At the rev-vdW-DF2 level, AlHI adsorbed on Al-terminated Al3Ti(110) shows a minimum adsorbate–surface Al–Ti distance of 2.60 Å, a shortest bond from adsorbate Al to surface Al of 2.64 Å, a minimum adsorbate–surface H–Al distance of 1.78 Å, a length of the Al–H bond in the adsorbed state of 1.79 Å and a length of the Al–I bond in the adsorbed state of 2.54 Å. At the r2SCAN with HSE06 band edges level, interstitial As in Si2ON2 [Cmc21] (in the growth that favours it most, with chemical potentials relative to the elements of 0 eV for As) (remark: a lower state may be missing; not checked against measurements) shows a defect formation energy at the valence band maximum (q = +1) of 2.18 eV, a defect formation energy at the valence band maximum (q = 0) of 5.51 eV, a defect formation energy at the valence band maximum (q = -1) of 9.49 eV, a defect formation energy at the valence band maximum (q = -2) of 14.50 eV and a defect formation energy at mid-gap of 5.49 eV. At the HSE06 ΔSCF on r2SCAN geometries level, Cl on Se's site next to P on Se's site in 2H-WSe2 [P63/mmc] (2H polytype, at the measured lattice, charge 0, atom: W with 1 P at 2.43 Å, 1 Cl at 2.47 Å and 4 Se at 2.51 to 2.54 Å, 2.4 Å from the defect) (remark: such values missed their lab check, which had only other elements) shows a W 4f core-level shift relative to the perfect crystal of 0.07 eV. At the r2SCAN+rVV10 level, a bilayer of α-In2Se3 (fourfold side up) on α-In2Se3 (fourfold side down) sliding from AbBcA BaCcB to AbBcA CbAaC stacking (under a vertical pressure of 1 GPa, sites lettered from the bottom, anions in capitals) (remark: not checked against measurements; a layer's own planes slip at some shifts, so it may keep its form only by symmetry) shows a FK-model line energy of a shear stacking boundary of 0.847 eV/nm, a line energy of a tensile domain wall in the Frenkel-Kontorova model of 1.543 eV/nm and a Frenkel–Kontorova soliton width for a tensile wall of 5.16 nm. According to r2SCAN, a substitutional F impurity at the O site in tetragonal lead titanate (lattice site of multiplicity 1 and Wyckoff letter b, bonded to 1 Ti, bond lengths averaging 1.76 Å) has a Bader charge on F for defect charge state q = +1 of -0.78 e. According to ωB97M-V//ωB97X-D3(BJ), the gas-phase DEA pathway of Ti(SH)$_4$ with Ti(SH)$_3$⁻ as the ionic fragment and SH as the neutral fragment (remark: not checked against measurements; unsure, as CCSD(T) disagrees) has a thermochemical threshold at 0 K of 0.87 eV. At the PBEsol on r2SCAN geometries level, S-site I at the (111) ISF in zinc sulfide [F-43m, No. 216] (charge state +1) (remark: not checked against measurements) shows a dopant segregation energy at the site closest to the fault plane, taken from the side of the polar fault with the lower dopant energy, negative values meaning segregation is favored of -0.003 eV and a minimum segregation energy over sites near the planar fault, for the side of the polar fault on which the defect has the lower energy, negative if bound to the fault of -0.015 eV. At the r2SCAN-D4//ωB97X-D3(BJ) level, the gas-phase EI fragmentation InHI$_2$ + e⁻ → [InHI]⁺ + I + 2e⁻ (remark: not checked against measurements) shows a thermochemical threshold at 0 K of 9.91 eV. At the rev-vdW-DF2//r2SCAN+rVV10 level, the reaction B2H6(g) → BH3* + BH3(g) (dissociative adsorption; one BH3 stays on the Si atom) at the two atoms of one dimer (bare Si and bare P) on Si(001)-(2×1):H surface, apart from the reacting sites (lateral cell area of 2.36 nm²) (remark: r2SCAN+rVV10 missed its lab check on barriers; a lower path may exist; no saddle was found) shows a transition-state energy relative to the adsorbed state of 1.28 eV and an energetic span of the reaction path, desorption included (largest rise from any state to a later one) of 1.28 eV. According to LAK on r2SCAN geometries, an O atom (bonded to 1 In and 2 Ga; 3.33 Å from the defect) at an O vacancy holding one H (charge +1; as H on metal; the missing O was bonded to 1 In and 3 Zn; nearest metals Zn at 1.9 Å, Zn at 2.3 Å, In at 2.6 Å, Zn at 2.9 Å and Ga at 3.2 Å) in a-InGaZnO$_4$ (cooling rate 270 K/ps) (remark: such values missed their lab check; a learned potential made the glass; includes a lasting rearrangement of the glass) has a C_Q(¹⁷O) of 4.58 MHz. According to rev-vdW-DF2, the TaI$_2$ adsorbate on an ε-TaN(10-11) slab with N termination (remark: some starts fell apart, so it may be short-lived) has a net QTAIM charge on the adsorbate of 0.30 e, a Δφ on adsorption at 1.12 nm² per adsorbate of -0.16 eV and an ω$_{max}$ of the adsorbate (harmonic) of 196 1/cm. At the scalar-relativistic r2SCAN level, the Be–Cu pair (neutral atoms, isolated) (for the lowest-energy unrestricted determinant found) shows a number of unpaired electrons (n$_α$ − n$_β$) at r = 0.35 Å of 3, a number of unpaired electrons (n$_α$ − n$_β$) at r = 0.4 Å of 3, a number of unpaired electrons (n$_α$ − n$_β$) at r = 0.45 Å of 3, a number of unpaired electrons (n$_α$ − n$_β$) at r = 0.5 Å of 3, a number of unpaired electrons (n$_α$ − n$_β$) at r = 0.6 Å of 3 and a number of unpaired electrons (n$_α$ − n$_β$) at r = 0.7 Å of 1. At the r2SCAN level, interstitial H near the interfaces of SiO$_2$ on 4H-SiC(0001) and (000-1) (7.0 Å into the 4H-SiC from interface 2, the C face, (000-1), of 4H-SiC against SiO2, bonded to 1 C + 1 Si at charge +1, bonded to 4 Si at charge -1) (remark: one site in one model; the same calculation in HSE06 missed its lab check) shows a thermodynamic transition level ε(+1/-1) relative to the 4H-SiC valence band maximum of 1.39 eV. At the PBE0-D3(BJ) level, the gas-phase reaction Co(dmap)3 + H2O → Co(OH)(dmap)2 + Hdmap (dmap: 1-dimethylamino-2-propoxo) (remark: not checked against measurements; a ground state's spin is unsure; the barrier from the reactants' complex may be much higher) shows a H$_{TS}$ − ΣH(separated reactants) at 298 K, one step of 11.7 kJ mol⁻¹ and an activation entropy ΔS‡ at 298 K and 1 bar, elementary step, referenced to the isolated reactants of -154 J/(mol K). According to optB88-vdW//rev-vdW-DF2, the bond-breaking step that turns adsorbed AlH$_2$Cl into adsorbed AlH$_2$ plus chlorine adatom on Al/Co-terminated CoAl(110) (remark: the same calculation in rev-vdW-DF2 missed its lab check) has an E$_{TS}$ − E$_{IS}$, with the adsorbed reactant as initial state of 0.82 eV and a saddle-point energy with respect to the gaseous reactant of -2.52 eV. At the r2SCAN+rVV10//rev-vdW-DF2 level, an adlayer of atomic H on Si-terminated Mo3Si(110) (1.35 nm² cell) (remark: not checked against measurements; at best metastable in rev-vdW-DF2) shows a mean formation energy per adsorbate at 20.7 per nm², against H$_2$(g) of -0.16 eV. At the r2SCAN+rVV10 level, the NiAl/AlN/NiAl stack in short circuit ((0001)-oriented wurtzite film, Ni-terminated (001) electrodes) (thickness = 8 cation planes, misfit strain applied to the CsCl-type NiAl electrodes, abrupt interfaces and a single domain assumed) (remark: not checked against measurements; the electrode is strained by up to 6.0%) shows an out-of-plane zero-field polarization of the structure at the film center, relative to the layered hexagonal phase of 133.6 μC/cm², a D (mid-film) of 132.2 μC/cm² and an out-of-plane strain at the film centre with respect to bulk constrained to the same in-plane lattice of -0.1 %. According to r2SCAN+rVV10, the reaction O-H* + O-HfBr3* → (O)2HfBr2* + HBr (later ligand exchange; following O-H* + HfBr4 → O-HfBr3* + HBr; the grafted Hf is bonded to one O and one OH of the surface) on amorphous SiO$_2$ with a surface OH concentration of 4.1 per nm² (lateral cell area of 1.45 nm²) (remark: this method missed its lab check on barriers; one patch of a glass that a learned potential made) has an activation barrier of 0.67 eV, a reverse activation energy from the adsorbed products of 0.21 eV and an energetic span of the reaction path, desorption included (largest rise from any state to a later one) of 0.90 eV. At the r2SCAN+rVV10 level, the reaction Si-N + H2S → Si-SH + H-N of one molecule with one Si-N bond in glassy Si$_3$N$_4$ (single 1.82 Å bond picked for low TS energy, attacked Si 4-fold coordinated by N, leaving N 3-fold coordinated by Si with its other bonds at 90° and 134° to this one) (remark: a learned potential made the glass; other bonds change too; the highest of 2 saddles) shows a ZPE(TS) − ZPE(free gas) − ZPE(empty glass) of 0.08 eV. At the r2SCAN level, an Ir interstitial in alpha-alumina [R-3c, No. 167] (spin magnetic moments of 0 and 1 μB in charge states +1 and 0, respectively) (remark: one charge is never the lowest (negative U); such values missed their lab check) shows a spectral width of the emission at T = 0 K (h⁺ capture, initial q = 0) of 0.64 eV. According to ωB97M(2)//PBE0-D3(BJ), the gas-phase reaction NiCp2 → NiCp + Cp (remark: not checked against measurements) has a bond dissociation enthalpy, ΔH_298 of 365.4 kJ mol⁻¹. According to PBEsol, Mg on the Si site at the Σ11 (113)[1-10] symmetric tilt grain boundary in fluorite CoSi$_2$ (0.94 nm² per solute atom) (remark: not checked against measurements) has a segregation energy at the most stable site, relative to a substitutional site in bulk CoSi$_2$ (negative = favorable segregation) of -1.10 eV. At the r2SCAN ΔSCF level, an O atom (neighbours Ga at 1.92 Å (which has 5 O), In at 2.09 Å (5 O), In at 2.16 Å (6 O), In at 2.47 Å (5 O); 3.69 Å from the defect) at an O vacancy (charge +2; the missing O was bonded to 2 In and 2 Ga; nearest metals In at 2.2 Å, Ga at 2.2 Å, Ga at 2.3 Å, In at 2.4 Å and In at 3.0 Å) in amorphous In-Ga-Zn-O (In:Ga:Zn = 3:2:1) (remark: not checked against measurements; a learned potential made the glass; includes a lasting rearrangement of the glass; without the cell's charged background, about 0.2 eV higher per unit of positive charge) shows a core-electron binding energy shift ΔCEBE of O 1s from the O mean in the defect-free film of -0.34 eV. At the transition-state theory on r2SCAN+rVV10 with rev-vdW-DF2's prefactor level, a single Rh adatom on bare TiN(111), ending in Ti (remark: this method missed its lab check on barriers; the program warned about an electronic state; the slab's magnetism may be an artefact) shows a site-to-site jump frequency per path along the easiest direction at 25 °C of 4.2e+08 s⁻¹, a site-to-site jump frequency per path along the easiest direction at 100 °C of 2.2e+09 s⁻¹, a site-to-site jump frequency per path along the easiest direction at 250 °C of 1.5e+10 s⁻¹ and a site-to-site jump frequency per path along the easiest direction at 400 °C of 4.3e+10 s⁻¹.